## Ta (elemental tantalum) (space group P4_2/mnm), Co_{Ta}, most favorable crystallographically distinct site
RPBE on r²SCAN geometries results
remark: not checked against measurements
Co defect formation energy (reference: elemental bulk Co): -0.28 eV

## extra Zn atom in amorphous fluorosilicate glass (SiOF) with 7% F, q = 0, ensemble mean over amorphous models, lowest-energy site in each
DD-PBE0 on r²SCAN geometries results
remark: not checked against measurements; the glass is a bond-switching model
solution energy relative to a free Zn atom: 0.16 eV

## CuAl2 (space group I4/mcm), Sn on Cu's site
RPBE on r²SCAN geometries results
remark: not checked against measurements
Sn impurity formation energy, referenced to bulk Sn and bulk Cu: 1.87 eV

## an extra La atom in organosilicate glass (SiCOH) with two methyl groups to three Si, charge 0, mean over cells' lowest sites
r²SCAN+rVV10 on r²SCAN geometries results
remark: not checked against measurements; the glass is a bond-switching model
formation energy in the La-rich limit (bulk La reference): 0.73 eV
solution energy relative to a free La atom: -3.48 eV

## Ir (iridium) (space group Fm-3m), B_{i}, B in its ground-state site, adjacent to 6 Ir, reference state: alpha-rhombohedral boron
r²SCAN results
remark: this method missed its lab check on heats of solution
solution energy without ZPE correction: 0.94 eV

## glassy phosphosilicate network of composition Si32P4O74 with 0.125 P atoms per Si, one Cl2 molecule, most stable site in a single supercell, center 2.92 Å from the nearest unperturbed host atom, shortest guest–host distance d(Cl–O) = 2.89 Å
rev-vdW-DF2 on r²SCAN+rVV10 geometries results
remark: not checked against measurements; the glass is a bond-switching model
incorporation energy relative to the isolated gas species (negative if bound): -0.35 eV

## a-SiC:H (42 at.% H, Si40C44H60), one H2 molecule, lowest-energy interstitial site of one cell, centre 2.15 Å from the nearest pristine host atom, shortest nonbonded contact H···H 2.08 Å
r²SCAN on r²SCAN+rVV10 geometries results
remark: not checked against measurements; the glass is a bond-switching model
incorporation energy relative to the isolated gas species (negative if bound): 0.08 eV

## Si44N62H26 model of a-SiN:H with 20% hydrogen content, one CO2 molecule, most stable site in a single supercell, center 1.85 Å from the nearest unperturbed host atom, shortest guest–host distance d(O–H) = 2.11 Å
PBE0-D3(BJ) on r²SCAN+rVV10 geometries results
remark: not checked against measurements; the glass is a bond-switching model; for the intact gas, which may also react with the glass
incorporation energy relative to the isolated gas species (negative if bound): 0.31 eV

## low-density amorphous SiO2, one H2O molecule, most stable site in a single supercell, center 2.82 Å from the nearest unperturbed host atom, shortest guest–host distance d(H–O) = 2.32 Å
PBE0-D3(BJ) on r²SCAN+rVV10 geometries results
remark: not checked against measurements; the glass is a bond-switching model
incorporation energy relative to the isolated gas species (negative if bound): -0.39 eV

## Nb2N (niobium subnitride) (space group P-31m), Mo_{Nb}, Δμi ≤ 0 and vacancy E_f ≥ 0 as the only bounds on the rich limits, no limits from other compounds
RPBE on r²SCAN geometries results
remark: not checked against measurements
Mo impurity formation energy in the Nb-rich limit, referenced to bulk Mo: 0.99 eV
Mo impurity formation energy in the N-rich limit, referenced to bulk Mo: -0.23 eV

## Cu atom dissolved interstitially in amorphous Al2SiO5, charge state +2, EF at midgap, averaged over the lowest-energy site of each cell
r²SCAN+rVV10 on r²SCAN geometries results
remark: not checked against measurements; a learned potential made the glass
formation energy in the Cu-rich limit (bulk Cu reference): 2.70 eV
solution energy relative to a free Cu atom: -1.43 eV

## OsAl (space group Pm-3m), Cl trapped at a vacancy of Al, Cl next to 4 Al and 3 Os, one Os atom moved from its own site to a site of Al, including the vacancy's formation, Cl taken from Cl2 gas, removed Al referred to the pure element
r²SCAN+rVV10 on rescaled r²SCAN geometries results
remark: not checked against measurements
solution energy without ZPE correction: 4.48 eV
energy of dissolution (r2SCAN ZPVE included): 4.49 eV

## NiSi (nickel monosilicide) (space group Pnma), Ga_{Si}, Δμi ≤ 0 and vacancy E_f ≥ 0 as the only bounds on the rich limits, no limits from other compounds
PBEsol on r²SCAN geometries results
remark: not checked against measurements
Ga impurity formation energy in the Ni-rich limit, referenced to bulk Ga: -0.85 eV
Ga impurity formation energy in the Si-rich limit, referenced to bulk Ga: 0.33 eV

## Co (cobalt metal) (space group P6_3/mmc), N bound to a monovacancy, FM, N with 5 Co neighbors, vacancy formation energy included, N chemical potential from NH3/H2
r²SCAN on rescaled RPBE geometries results
remark: not checked against measurements; this functional tends to overestimate metals' moments
solution energy without ZPE correction: 3.03 eV
E_sol incl. RPBE ZPE: 2.61 eV

## an extra Zn atom in amorphous Al2O3, charge +1, Fermi level at mid-gap, mean over cells' lowest sites
DD-PBE0 on r²SCAN geometries results
remark: not checked against measurements; a learned potential made the glass
solution energy relative to a free Zn atom: -0.06 eV

## amorphous silicon oxycarbide with 9% C and no H (modelled as Si42C10O64), one triplet O2 molecule, at one cell's lowest site, centred 3.08 Å from the nearest atom of the undisturbed glass, closest contact O to O 3.04 Å
r²SCAN on r²SCAN+rVV10 geometries results
remark: not checked against measurements; the glass is a bond-switching model; the search can miss sites where the gas takes an electron or reacts
incorporation energy relative to the isolated gas species (negative if bound): -0.09 eV

## an extra Ir atom in amorphous HfSiO4, charge -1, Fermi level at mid-gap, mean over cells' lowest sites
r²SCAN+rVV10 on r²SCAN geometries results
remark: not checked against measurements; a learned potential made the glass
formation energy in the Ir-rich limit (bulk Ir reference): 3.87 eV
solution energy relative to a free Ir atom: -3.71 eV

## WSi2 (tungsten silicide) (space group I4/mmm), Ag_{W}, Δμi ≤ 0 and vacancy E_f ≥ 0 as the only bounds on the rich limits, no limits from other compounds
r²SCAN results
remark: not checked against measurements; may not be converged with the cell's size
Ag impurity formation energy in the W-rich limit, referenced to bulk Ag: 4.24 eV
Ag impurity formation energy in the Si-rich limit, referenced to bulk Ag: 3.30 eV

## hybrid organosilica glass (SiCOH) with CH2 substituted for one in four bridging oxygens (simulation cell Si32C16O48H32), one Cl2 molecule, most stable site in a single supercell, center 3.21 Å from the nearest unperturbed host atom, shortest guest–host distance d(Cl–O) = 2.70 Å
rev-vdW-DF2 on r²SCAN+rVV10 geometries results
remark: not checked against measurements; the glass is a bond-switching model; for the intact gas, which may also react with the glass
incorporation energy relative to the isolated gas species (negative if bound): -0.59 eV

## an extra Zn atom in organosilicate glass (SiCOH) with one methyl group to three Si, charge +1, Fermi level at mid-gap, mean over cells' lowest sites
HSE06 on r²SCAN geometries results
remark: not checked against measurements; the glass is a bond-switching model
solution energy relative to a free Zn atom: 0.97 eV

## Si3N4 in the amorphous state, one Ar atom, most stable site in a single supercell, center 2.28 Å from the nearest unperturbed host atom, shortest guest–host distance d(Ar–N) = 2.54 Å
r²SCAN on r²SCAN+rVV10 geometries results
remark: not checked against measurements; a learned potential made the glass
incorporation energy relative to the isolated gas species (negative if bound): 2.70 eV

## amorphous SiBCN network in which 8% of the atoms are hydrogen (simulation cell Si28B24N54C8H10), one CO molecule, most stable site in a single supercell, center 3.12 Å from the nearest unperturbed host atom, shortest guest–host distance d(C–H) = 2.69 Å
r²SCAN on r²SCAN+rVV10 geometries results
remark: not checked against measurements; the glass is a bond-switching model; for the intact gas, which may also react with the glass
incorporation energy relative to the isolated gas species (negative if bound): -0.16 eV

## an extra Co atom in amorphous Al2O3, charge 0, mean over cells' lowest sites
DD-PBE0 on r²SCAN geometries results
remark: not checked against measurements; a learned potential made the glass; the glass settled further in some cells; this method may prefer other sites
solution energy relative to a free Co atom: -0.27 eV

## an extra Ga atom in organosilicate glass (SiCOH) with one methyl group to three Si, charge +2, Fermi level at mid-gap, mean over cells' lowest sites
DD-PBE0 on r²SCAN geometries results
remark: not checked against measurements; the glass is a bond-switching model
solution energy relative to a free Ga atom: 0.91 eV

## Ti5Si3 (pentatitanium trisilicide) (space group P6_3/mcm), Pt_{Si}, Δμi ≤ 0 and vacancy E_f ≥ 0 as the only bounds on the rich limits, no limits from other compounds
PBEsol on r²SCAN geometries results
remark: not checked against measurements; a lower electronic state may exist
Pt impurity formation energy in the Ti-rich limit, referenced to bulk Pt: -1.58 eV
Pt impurity formation energy in the Si-rich limit, referenced to bulk Pt: 0.65 eV

## Mo (molybdenum) (space group Im-3m), Fe_{Mo}
r²SCAN results
remark: not checked against measurements
Fe defect formation energy (reference: elemental bulk Fe): 0.61 eV

## Ru atom dissolved interstitially in amorphous La2O3, charge state +1, EF at midgap, averaged over the lowest-energy site of each cell
HSE06 on r²SCAN geometries results
remark: not checked against measurements; a learned potential made the glass; the glass settled further in some cells; this method may prefer other sites
solution energy relative to a free Ru atom: -4.12 eV

## Ta2N (tantalum heminitride) (space group P-31m), Cl bound to the N vacancy, the lowest of the inequivalent N sites, Cl next to 6 Ta, including the vacancy's formation, Cl taken from HCl with release of H2, removed N referred to the pure element
RPBE on rescaled r²SCAN geometries results
remark: not checked against measurements
solution energy without ZPE correction: 6.86 eV
energy of dissolution (r2SCAN ZPVE included): 6.88 eV

## NbN (niobium(III) nitride) (space group P-6m2), Al_{i}
PBEsol on r²SCAN geometries results
remark: not checked against measurements
Al defect formation energy (reference: elemental bulk Al): 7.83 eV

## an extra Na atom in hydrogenated amorphous silicon carbonitride (SiCN:H) with 21% H, charge +1, Fermi level at mid-gap, mean over cells' lowest sites
r²SCAN+rVV10 on r²SCAN geometries results
remark: not checked against measurements; the glass is a bond-switching model; the guest binds to a flaw of the glass in some cells; the glass settled further in some cells
formation energy in the Na-rich limit (bulk Na reference): -0.87 eV
solution energy relative to a free Na atom: -2.00 eV

## Ti2AlC (space group P6_3/mmc), Cu_{i}
PBEsol on r²SCAN geometries results
remark: not checked against measurements
Cu defect formation energy (reference: elemental bulk Cu): 0.31 eV

## RuAl (space group Pm-3m), Au on Al's site, rich limits set by the pure elements or spontaneous vacancies, ignoring other compounds
optB86b-vdW on r²SCAN geometries results
remark: not checked against measurements
Au impurity formation energy in the Ru-rich limit, referenced to bulk Au: 1.39 eV
Au impurity formation energy in the Al-rich limit, referenced to bulk Au: 2.65 eV